| Compound | Space group | Functional | me* [m0] |
|---|---|---|---|
| CsMgAlF6 | Imma | r2SCAN meta-GGA | 0.49 |
| orthorhombic RbCdInF6 | Imma | r2SCAN meta-GGA | 0.55 |